Computed values

| formula | symmetry | theory | bulk modulus [GPa] |
|---|---|---|---|
| HfWO4 (hafnium tungsten oxide) | Cmmm | PBEsol | 248 |
| Cu2AgAl3O6 (copper silver aluminum oxide) | C2/m | PBEsol | 177 |
| Ta3NbCo4Si4 (tantalum niobium cobalt silicide) | P-43m | GAM | 218 |
| CaB2GeO6 | R-3 | LDA | 152 |
| Sc2AgZn | P4/mmm | PBEsol | 87 |
| ZnAl4P4S | R3m | PBEsol | 84 |
| TaTi3C2 (tantalum titanium carbide) | Pm | PET-OMat-S (machine-learned potential) | 155 |
| SrBa3N4Br2 | P1 | PBEsol | 42 |
| Sb4S2TeSe3 | Pm | PET-MAD-S 1.6+D3(BJ) (machine-learned potential) | 23 |
| NaLaIn2I6 | R3 | PBEsol | 14 |
| TaNb3BC3 | Cm | PET-OMat-S (machine-learned potential) | 271 |
| Ba3MgO (barium magnesium oxide) | Pm-3m | r2SCAN | 29 |
| GaYCO | R-3m | PBEsol | 157 |
| ScPtAs (scandium platinum arsenide) | F-43m | LDA | 139 |
| Fe2Pd intermetallic | Fd-3m | PET-OMat-S (machine-learned potential) | 146 |
| BaCuGa2 intermetallic | R-3m | PBEsol | 52 |
| Y2ScAg3 intermetallic | P4/mmm | PET-OMAD-S (machine-learned potential) | 73 |
| Ta2WVC2 (tantalum tungsten vanadium carbide) | Pm | PET-OMat-S (machine-learned potential) | 246 |
| SrCaZnBi2 intermetallic | Cmc2_1 | PBEsol | 36 |
| Rb2ThSnS4 (rubidium thorium tin sulfide) | P2/m | PET-MAD-S 1.6 (machine-learned potential) | 37 |
| RbLi2Sb (rubidium lithium antimonide) | R3m | PBEsol | 17 |
| Ru3TiAl2 intermetallic | P-3m1 | r2SCAN | 227 |
| Ag2Lu2Ba2SeS5 | Cm | PBEsol | 63 |
| Ge3In2S6 | R3m | rVV10 | 40 |